{"compound": "otherwise H-terminated diamond (110) surface", "system": "reaction H(g) + F* → HF(g) (abstraction by a radical) at a surface C atom, a neighbouring C bears H, 1.07 nm² cell", "method": "r2SCAN+rVV10", "R(H-F) in the transition-state geometry, new bond [Å]": 1.36, "transition-state interatomic distance of the C–F bond broken in the reaction [Å]": 1.76, "lower bound on ν_imag at the transition state [1/cm]": 1066}